Simulation summary

formula  space group  method  DOS at EF [per eV per atom]
orthorhombic Al2Zn3Ca3  Pnma  r²SCAN  0.57
YZrGa3  Cmcm  r²SCAN  0.39
Mn2CoInN  P4/mmm  r²SCAN  0.30
Ca7Mg  I4/mmm  r²SCAN  1.08
tetragonal Au3CuLa2Ge4  P-4m2  r²SCAN  0.33
tetragonal ZnHf5  P4/mmm  r²SCAN  1.12
orthorhombic AlMn  Pnma  r²SCAN  0.42
monoclinic ScLa5Se6  C2/m  r²SCAN+rVV10  0.64